fluorite-type LuH2 (Fm-3m), (110) surface, 14.2 Å film by PBEsol (remark: doubtful: it includes the strain energy of another functional's geometry) → surface formation energy 1.39 J/m^2
ZnO (zinc monoxide), (10-10) surface plane, 8.4 Å thick by PBEsol → surface formation energy 1.00 J/m^2
Co<sub>2</sub>Ni<sub>2</sub>Cu (001) surface (Immm, no. 71), 12.4 Å thick by MACE-MPA-0 (machine-learned potential) → surface formation energy 2.75 J/m^2
β-antimony dioxide (001) surface, 6.5 Å thick by WC (remark: doubtful: it includes the strain energy of another functional's geometry) → surface formation energy 1.49 J/m^2
InSe (indium(II) selenide) (Pnnm, no. 58), (010) surface plane, 16.7 Å thick by PW91 (remark: doubtful: it includes the strain energy of another functional's geometry) → surface formation energy 0.60 J/m^2
IrSbTe (100) surface (Pca2<sub>1</sub>, no. 29), 12.8 Å thick by LDA (remark: doubtful: it includes the strain energy of another functional's geometry) → surface formation energy 1.28 J/m^2
ordered Zr<sub>0.5</sub>Ti<sub>0.5</sub>O<sub>2</sub> (100) surface (C2/m, no. 12), 15.2 Å thick by PBEsol → surface formation energy 1.18 J/m^2
SnSiC2 (P63mc), (10-10) surface, 14.5 Å film by r²SCAN (remark: doubtful: it includes the strain energy of another functional's geometry) → surface formation energy 1.81 J/m^2
YVAs<sub>4</sub> (100) surface (Pmn2<sub>1</sub>, no. 31), 7.1 Å thick by PET-OMat-S (machine-learned potential) → surface formation energy 0.64 J/m^2
hexagonal delafossite ScCuO<sub>2</sub> (11-20) surface, 4.8 Å thick by MACE-MPA-0 (machine-learned potential) → surface formation energy 1.12 J/m^2
HgTe (mercury(II) telluride) (F-43m, no. 216), (110) surface plane, 14.1 Å thick by Stillinger-Weber (force field) → surface formation energy 0.42 J/m^2
HfO<sub>2</sub> (hafnium(IV) oxide) (Pca2<sub>1</sub>, no. 29), (100) surface plane, 10.4 Å thick by PW91 (remark: doubtful: it includes the strain energy of another functional's geometry) → surface formation energy 1.23 J/m^2
C11b tungsten silicide (001) surface, 7.8 Å thick by rev-vdW-DF2 → surface formation energy 2.63 J/m^2
ScTaO<sub>4</sub> (scandium orthotantalate) (I4<sub>1</sub>md, no. 109), (110) surface plane, 7.1 Å thick by MACE-MPA-0 (machine-learned potential) → surface formation energy 0.99 J/m^2
Mg3Sn (P63/mmc), (0001) surface, 12.8 Å film by MACE-MPA-0 (machine-learned potential) → surface formation energy 0.46 J/m^2
ordered Ga<sub>0.2</sub>Al<sub>0.8</sub>Sb (11-20) surface (R3m, no. 160), 8.8 Å thick by PBE → surface formation energy 0.52 J/m^2
In<sub>2</sub>AgSn (110) surface (P4/mmm, no. 123), 9.4 Å thick by PBE → surface formation energy 0.39 J/m^2
PtNiSi<sub>2</sub> (100) surface (Pmn2<sub>1</sub>, no. 31), 3.5 Å thick by PET-OMat-S (machine-learned potential) → surface formation energy 1.44 J/m^2
NbNiAl2 (I-4m2), (100) surface, 9.4 Å film by PBE (remark: doubtful: it includes the strain energy of another functional's geometry) → surface formation energy 1.81 J/m^2
MoB (I41/amd), (110) surface, 5.5 Å film by PET-OMAD-S (machine-learned potential) → surface formation energy 2.96 J/m^2
ScCd<sub>3</sub> (0001) surface (P6<sub>3</sub>/mmc, no. 194), 4.8 Å thick by r²SCAN → surface formation energy 0.86 J/m^2
HfNb<sub>2</sub>TiC<sub>4</sub> (010) surface (C2/m, no. 12), 7.9 Å thick by LDA (remark: doubtful: it includes the strain energy of another functional's geometry) → surface formation energy 3.73 J/m^2
NiSi2 (Fm-3m), (111) surface, 9.3 Å film by LDA (VWN) (remark: doubtful: it includes the strain energy of another functional's geometry) → surface formation energy 1.28 J/m^2
PtPdSe<sub>2</sub>S<sub>2</sub> (010) surface (P2<sub>1</sub>/c, no. 14), 11.1 Å thick by PBE (remark: doubtful: it includes the strain energy of another functional's geometry) → surface formation energy 0.66 J/m^2
AlBNSb (11-20) surface (R3m, no. 160), 6.8 Å thick by PET-OMat-S (machine-learned potential) → surface formation energy 0.40 J/m^2
Pd<sub>2</sub>In<sub>3</sub> (10-10) surface (P-3m1, no. 164), 12.0 Å thick by LDA (remark: doubtful: it includes the strain energy of another functional's geometry) → surface formation energy 1.38 J/m^2
B20 manganese silicide (001) surface (P2<sub>1</sub>3, no. 198), 6.7 Å thick by WC (remark: doubtful: it includes the strain energy of another functional's geometry) → surface formation energy 2.40 J/m^2
TaWC (P3m1), (11-20) surface, 9.2 Å film by r2SCAN+rVV10 → surface formation energy 4.02 J/m^2
zinc-blende ZnSe (F-43m), (110) surface, 13.9 Å film by PET-OMAD-S (machine-learned potential) → surface formation energy 0.39 J/m^2; vs observed: surface energy 0.6 J/m² ((110) face, fracture energy, fracture experiments)
Y<sub>2</sub>Sc<sub>3</sub>N<sub>5</sub> (010) surface (Immm, no. 71), 7.0 Å thick by PBEsol → surface formation energy 1.20 J/m^2
Al5P3Sb2 (I-4m2), (100) surface, 8.1 Å film by PBEsol → surface formation energy 0.74 J/m^2
SnO<sub>2</sub> (tin(IV) oxide) (P3<sub>2</sub>21, no. 154), (0001) surface plane, 10.4 Å thick by PBE+D3(BJ) (remark: doubtful: it includes the strain energy of another functional's geometry) → surface formation energy 0.80 J/m^2